First-principles data

Within HISS+SOC, the (10-10) facet of trigonal TaMoAs2 in P-3m1 (film 8.6 angstroms in thickness) is found to have a calculated band gap of 0.0 eV.
Within TASK, the (100) facet of tetragonal InAl4Sb5 in I-4 (film 19.7 angstroms in thickness) is found to have an ionization energy of 4.8 eV.
monoclinic Co2AlGe2 in C2/m was studied in PBEsol, where its density of states within about 0.4 eV of the Fermi level equals 0.443 states/eV per atom.
The (100) facet of orthorhombic YWN3 in Ama2 (film 3.7 angstroms in thickness) was studied in PBEsol, where its ionization energy equals 4.3 eV.
hexagonal Sr4Pd5Zn3 in P-6m2 was studied in HSE06, where its density of states within about 0.4 eV of the Fermi level equals 0.313 states/eV per atom.
Within r2SCAN, a neutral Pd monovacancy (V_{Pd}) (site 2 of 5) in tetragonal NbMnPd14 in P4/mmm (cell size N_atoms = 32) is found to have a mean outward shift of the defect site's first shell of neighbours of -0.018 Å and a largest shift of a host atom of 0.031 Å.
Within r2SCAN+D3(BJ)-ATM+SOC, a neutral Pt monovacancy (V_{Pt}) (next to 6 Ca and 3 Sn) in trigonal CaPtSn in P31m (pure-element reservoirs, 27-atom supercell) is found to have a formation energy of 1.8 eV.
A neutral Mo antisite on the Nb site (Mo_{Nb}) in monoclinic MoNbAs3 in C2/m (cell size N_atoms = 30) was studied in HSE06, where its density of states within about 0.4 eV of the Fermi level equals 0.357 states/eV per atom.
A (010) film of AgInTiS3 (about 8 Å thick (on the ordered crystal's own axes), with Li for the outermost In) was studied in PBEsol, where its electron affinity equals 4.4 eV.
Within PBEsol, monoclinic Mg3Y4Ru2 in P2/m is found to have a volume of 24 Å³/atom.
Bi on the Cd site (Bi_{Cd}) (site 2 of 2) in tetragonal Cd3HgTe4 in I-42m (on 1 of 15 sublattice sites) was studied in r2SCAN, where its lattice constant a equals 6.593 Å, its lattice constant c equals 13.26 Å, its mean distance from the doped site to its 4 nearest neighbours equals 3.047 Å and its change in volume per atom equals 2.050 %.
Within HISS, the (10-11) facet of rhombohedral CoCu in R-3m (film 8.5 angstroms in thickness) is found to have a net magnetic moment of 1.0 μB/atom.
monoclinic MgCd3SSe3 in Cm was studied in PET-MAD-S 1.6 (machine-learned potential), where its formation energy equals -1.0 eV/atom.
Y3MoC3 in Cmcm was studied in OFR2, where its density of states within about 0.4 eV of the Fermi level equals 0.424 states/eV per atom.
Within r2SCAN, the (0001) facet of hexagonal Mg2PtSn in P63/mmc (film 16.9 angstroms in thickness) is found to have a mean distance to the nearest neighbour of 2.715 Å, a distance between the film's outermost nuclei of 15.44 Å and a shortest distance between two atoms of 2.665 Å.
Pb2SnTeSe2 in Cm was studied in HSE06, where its density equals 7.359 g/cm³, its mean distance to the nearest neighbour equals 2.940 Å, its lattice constant a equals 23.05 Å, its lattice constant b equals 4.402 Å, its lattice constant c equals 7.735 Å and its β of the conventional cell equals 109.7 °.
Within r2SCAN+SOC, W on the Sc site (W_{Sc}) (next to 3 Si and 3 Te) in rhombohedral Sc8Si3Te4Se in R-3m (on 1 of 16 sublattice sites) (remark: doubtful: it includes the strain energy of another functional's geometry) is found to have a substitution energy of 3.8 eV.
Within LDA, Lu on the vanadium site (Lu_{V}) in B2 VRu (6.25% Lu substitution) is found to have a density of states within about 0.4 eV of the Fermi level of 1.390 states/eV per atom.
Within r2SCAN, Al on the As site (Al_{As}) in hexagonal Ta5As2P3 in P-6m2 (on 1 of 6 sublattice sites) is found to have a density of states within about 0.4 eV of the Fermi level of 0.299 states/eV per atom.
Within MACE-MPA-0 (machine-learned potential), the (010) facet of orthorhombic MnFe5Co2 in Cmm2 (film 5.9 angstroms in thickness) is found to have a surface energy of 2.4 J/m2.
Within HISS, the (010) facet of orthorhombic Cd4HgS4Se in Imm2 (film 8.3 angstroms in thickness) (remark: doubtful: it includes the strain energy of another functional's geometry) is found to have a surface energy of 0.4 J/m2.
The (010) facet of monoclinic MoIr5 in C2/m (film 7.7 angstroms in thickness) was studied in N12 (remark: doubtful: it includes the strain energy of another functional's geometry), where its surface energy equals 3.3 J/m2.
A neutral Pd vacancy (13-fold site) in Y2Pd6B in P4/mmm (36-atom cell) was studied in PBEsol, where its density of states within about 0.4 eV of the Fermi level equals 0.353 states/eV per atom.
Ir on the Co site (Ir_{Co}) (next to 8 Co, 2 Nb and 2 W) in orthorhombic TiNbWCo9 in Amm2 (on 1 of 18 sublattice sites) was studied in r2SCAN, where its lattice constant a equals 3.593 Å, its lattice constant b equals 5.071 Å, its lattice constant c equals 15.23 Å, its mean distance from the doped site to its 12 nearest neighbours equals 2.580 Å and its change in volume per atom equals 1.935 %.
Within optB88-vdW, a neutral S monovacancy (V_{S}) (site 2 of 5) in monoclinic CdZn4S5 in Cm (pure-element reservoirs, 30-atom supercell) (remark: doubtful: it includes the strain energy of another functional's geometry) is found to have a formation energy of 3.1 eV.
Within r2SCAN, the (11-20) facet of hexagonal HfZrAsP in P-6m2 (film 7.4 angstroms in thickness) is found to have a density of states within about 0.2 eV of the Fermi level of 0.588 states/eV per atom.
Within PBEsol, rhombohedral Ba4ZrTaRu2O12 in R-3m is found to have a volume of 14 Å³/atom.
The (11-20) facet of hexagonal ZrAuGa in P-6m2 (film 6.5 angstroms in thickness) was studied in r2SCAN, where its work function equals 4.5 eV.
The (010) facet of orthorhombic CsBr3 (cesium tribromide) in Pnma (film 9.8 angstroms in thickness) was studied in r2SCAN, where its surface energy equals 0.1 J/m2.
orthorhombic Ti2RuCoSi2 in Pmn21 was studied in PBEsol, where its volume equals 13 Å³/atom.
The (11-20) facet of rhombohedral Hf3ZrN3 in R3m (film 8.0 angstroms in thickness) was studied in PBEsol, where its calculated band gap equals 0.0 eV.
The (100) facet of tetragonal MnAuAg in I4mm (film 8.3 angstroms in thickness) was studied in r2SCAN, where its density of states within about 0.2 eV of the Fermi level equals 0.421 states/eV per atom, its spin polarisation near the Fermi level equals -34.63 % and its largest spin moment on one atom equals 4.333 μB.